Computed values

crystal  space group  system  theory  remark  result
Si-substituted ZnO (P63mc, Zn-site dopant fraction 6.25%, dopant concentration 2.6×10²¹ cm⁻³)  -  periodic dopants in charge state q = 0, undoped lattice parameters from r2SCAN, w/o SOC  HSE06 on r2SCAN geometries  not checked against measurements  penetration of the Fermi level into the conduction band of the impurity-free host with as many electrons in a uniform positive background 2.627 eV
neutral Ar atom interacting with a neutral Hf atom in vacuum  -  lowest-energy state found, separate α and β spatial orbitals  scalar-relativistic r2SCAN  -  difference between the numbers of majority- and minority-spin electrons at 2.6 Å 2; difference between the numbers of majority- and minority-spin electrons at 2.8 Å 2; difference between the numbers of majority- and minority-spin electrons at 3 Å 2; difference between the numbers of majority- and minority-spin electrons at 3.25 Å 2; difference between the numbers of majority- and minority-spin electrons at 3.5 Å 2
bare W(110) versus amorphous SiO2 with 4.1 OH per nm²  -  initial uptake of tetrakis(dimethylamido)titanium with no inhibitor, precursor at 10 Pa  transition-state theory on optB88-vdW//r2SCAN+rVV10 (no better than guessing on published processes)  r2SCAN+rVV10 missed its lab check on sticking probabilities; first steps on ideal surfaces, not a film's selectivity; one patch of a glass that a learned potential made; the slab has a lower form; this approach missed its lab check on selectivity; uptake on SiO2 may be too high; uptake on W(110) may be too high  log10 of the ratio of the uptake rate on W(110) to that on SiO₂ at 150 °C 0.0; log10 of the ratio of the uptake rate on W(110) to that on SiO₂ at 250 °C 0.0; log10 of the ratio of the uptake rate on W(110) to that on SiO₂ at 350 °C 0.0
RuSi  Pm3̄m  free-standing 0.57 nm diameter [100] nanowire, Ru₃Si₃ per period, 6 atoms in total  DFT (r2SCAN)  this method missed its lab check on elements' work functions  Φ 4.12 eV
NiSi₂  Fm3̄m  free-standing 0.62 nm thick (111) film, 6-atomic-layer slab, both surfaces Si-terminated, unrelaxed spacing of 0.78 Å to the subsurface Ni layer, ordered N adlayer (8 atoms/nm²) on the top surface, T = 300 K, transport along [101̄]  RPBE on rescaled r2SCAN geometries  not checked against measurements  ballistic conductance per unit width at E − EF = -0.2 eV 4.05 G₀/nm; ballistic conductance per unit width at E − EF = -0.1 eV 3.76 G₀/nm; ballistic conductance per unit width at E − EF = +0.1 eV 3.24 G₀/nm; ballistic conductance per unit width at E − EF = +0.2 eV 3.06 G₀/nm
amorphous indium gallium zinc oxide with an atomic ratio of In:Ga:Zn = 3:1:1  -  Zn atom (neighbours O at 1.89, 1.93, 2.05 and 2.19 Å; nearest metal In at 3.12 Å; 2.07 Å from the defect) at an O vacancy (charge +2; the missing O was bonded to 2 In, 1 Ga and 1 Zn; nearest metals Zn at 2.1 Å, In at 2.4 Å, Ga at 2.5 Å, In at 2.7 Å and Zn at 3.3 Å)  HSE06 ΔSCF on r2SCAN geometries  not checked against measurements; a learned potential made the glass; includes a lasting rearrangement of the glass; without the cell's charged background, about 0.2 eV higher per unit of positive charge  Zn 2p chemical shift in binding energy, referenced to the average of all Zn sites in the defect-free film 0.43 eV
HfBr4 adsorbed on amorphous Si3N4 with 4.3 NH2 and 4.3 NH per nm²  -  coverage 0.86 per nm², intact  rev-vdW-DF2//r2SCAN+rVV10  not checked against measurements; one small patch, and a learned potential made the glass; the surface is metastable, as it has a lower form; at best metastable, as a reacted form is lower in r2SCAN+rVV10  adsorption energy (negative if bound) -1.78 eV
bare Mo(110)  -  Cl atom (bonded to Si) of intact adsorbed Si(nPr)Cl3, coverage 0.89 per nm²  r2SCAN ΔSCF on r2SCAN+rVV10 geometries  not checked against measurements; at best metastable, as a reacted form is lower; the hole is probably overscreened in this small cell; a charge-transfer final state, so the main line may lie higher  core-level Cl 2p3/2 binding-energy shift (relative to Cl bonded to Si in gaseous Si(nPr)Cl3, after adding the adsorbate-free surface's work function) -0.66 eV; final-state (screening) part of the Cl 2p3/2 shift (relative to Cl bonded to Si in gaseous Si(nPr)Cl3, after adding the adsorbate-free surface's work function) -1.82 eV
a single Al adatom on bare TiN(100)  -  -  transition-state theory on RPBE with r2SCAN+rVV10's prefactor  the same calculation in r2SCAN+rVV10 missed its lab check on barriers; the program warned about an electronic state  single-path hopping rate in the most favorable direction at 25 °C 5700 s⁻¹; single-path hopping rate in the most favorable direction at 100 °C 340000 s⁻¹; single-path hopping rate in the most favorable direction at 250 °C 3.6e+07 s⁻¹; single-path hopping rate in the most favorable direction at 400 °C 4.7e+08 s⁻¹
reaction V(O)H(g) + e⁻ → VO⁺(g) + H(g) + 2e⁻  -  -  ωB97M-V//ωB97X-D3(BJ)  not checked against measurements  thermochemical onset at 0 K 9.80 eV
clean Si(100)-p(2×2) with buckled dimers  -  surface Si atom (bonded to 3 Si, and to Mg of the adsorbate; level with the adsorbate-free surface's top heavy atom; one of 2 alike) beside intact adsorbed MgCp2, adsorbate coverage of 0.85 per nm²  PBEsol ΔSCF on r2SCAN+rVV10 geometries  its lab check passed, but had no case like this; partly dissociated, with a bond stretched by over 18%  binding energy Eb of the silicon 2p3/2 level with respect to the vacuum level of the surface without adsorbates (calibrated to one measured line) 103.98 eV; binding energy offset of the silicon 2p3/2 photoemission peak from the substrate's own peak -0.36 eV
amorphous indium gallium zinc oxide with an atomic ratio of In:Ga:Zn = 1:4:1  -  Zn atom (neighbours O at 1.92, 1.98, 2.02 and 2.04 Å; nearest metal Ga at 2.89 Å; 4.64 Å from the defect) at an O vacancy holding two H (charge +1; as H2; the missing O was bonded to 3 Ga; nearest metals Ga at 1.9 Å, Ga at 2.4 Å, Ga at 2.8 Å, Ga at 3.0 Å and Ga at 3.2 Å)  LAK on r2SCAN geometries  not checked against measurements; a learned potential made the glass; the isotropic part lacks core polarization; this form is never the stable one in HSE06  isotropic part of the ⁶⁷Zn hyperfine interaction 9.5 MHz; ⁶⁷Zn HFC tensor principal value of least magnitude 8.9 MHz; principal ⁶⁷Zn hyperfine coupling constant of intermediate magnitude 9.3 MHz; largest-magnitude principal value of the ⁶⁷Zn hyperfine tensor 10.3 MHz